Simulation summary

When a tungsten dopant on a hafnium site (W_Hf) in monoclinic hafnia [P21/c, no. 14] (M_tot = 2 μ_B at q = -2, M_tot = 1 μ_B at q = -3, metastable state at q = -2) is calculated with r²SCAN (remark: one charge is never the lowest (negative U); the same atoms are lower as another defect; one vibration describes it poorly; the host also self-traps holes; such values missed their lab check), the luminescence band width at 0 K for capture of a hole by the defect with charge -3 is 0.43 eV.
When one NH3 molecule in sp²-bonded a-BN (at one cell's bottleneck, in a ring of 7 B and 7 N atoms, centred 1.29 Å from the nearest atom of the undisturbed glass, closest contact N to B 1.45 Å) is calculated with r2SCAN+rVV10 (remark: not checked against measurements; the glass is a bond-switching model; bonds of the glass change; for the intact gas, which may also react with the glass; a lower path may be missing), the permeation activation energy E_P (maximum along the most favorable pathway through the glass, measured from the free gas) is 2.99 eV, the migration energy E_m (deepest site to the peak of the lowest-barrier path across the glass) is 4.43 eV and the ΔZPE (permeation barrier) is 0.18 eV.